First-principles data

AgCu₂Sn₅ [Cm] was studied in rev-vdW-DF2 (remark: doubtful: it includes the strain energy of another functional's geometry), where its formation enthalpy equals 0.14 eV per atom. Within RPA@r2SCAN, MgCoPt₂B [P4/mmm] is found to have a formation enthalpy of -0.34 eV per atom. Within AM05, LaAuZn [Pnma] (remark: doubtful: it includes the strain energy of another functional's geometry) is found to have a formation enthalpy of -0.61 eV per atom. Within r²SCAN, Ta₈Sn [I4/mmm] is found to have a formation enthalpy of -0.01 eV per atom. Within GGA-PBEsol, Ba4AlInSn2P2 [Pm] is found to have a formation enthalpy of -0.75 eV per atom. In₂FeCo₉N₃ [P3̄m1] was studied in MS-B86bl, where its formation enthalpy equals 0.04 eV per atom. Within MACE-MPA-0 (machine-learned potential), WAu₅Pd₂ [Fmmm] is found to have a formation enthalpy of 0.15 eV per atom. Within MACE-MPA-0 (machine-learned potential), LaMnTiPb₂ [I4̄m2] (remark: not the ground state) is found to have a formation enthalpy of -0.09 eV per atom. Ca₃SeO₆ [R3̄] was studied in AM05 (remark: doubtful: it includes the strain energy of another functional's geometry), where its formation enthalpy equals -2.16 eV per atom. Within HSE, TiVS3Se [Pm] (remark: doubtful: it includes the strain energy of another functional's geometry) is found to have a formation enthalpy of -1.19 eV per atom. Within MACE-MPA-0+D3(BJ) (machine-learned potential), Cd4AsSe2I [Ama2] is found to have a formation enthalpy of -0.44 eV per atom. Within HSE, Fe₃Co₄Si [I4/mmm] is found to have a formation enthalpy of -0.49 eV per atom.